crystal & space group & case & functional & E$_{form}$ [eV per atom] \\
\hline
GaInSb (88.9% Ga) & F$\bar{4}$3m & configurationally random alloy & r2SCAN+rVV10 & -0.2 \\